Simulation summary

Calculations on Ti segregated at the Σ9 (221)[1-10] symmetric tilt grain boundary in fcc Ir (solute swapped for an Ir atom 1.7 Å from the plane of the boundary, one per 0.89 nm² of boundary area) with r²SCAN (remark: this method missed its lab check) yield a solute segregation energy, referenced to a substitutional site in bulk Ir (negative values favour segregation) of 0.21 eV.

With r²SCAN, we obtain for Mn segregant at the Ta-terminated Ir(111)/WC-type TaN(0001) coincidence interface (substitution at the most open Ir site, coverage one solute per 1.02 nm², 16 and 13 surface cells matched, relative rotation 13.9°, TaN strained 2.7% and 2.7%) (remark: not checked against measurements; an idealized interface, with no sites tried inside the TaN) a solute segregation energy, referenced to a substitutional site in bulk Ir (negative values favour segregation) of 0.55 eV.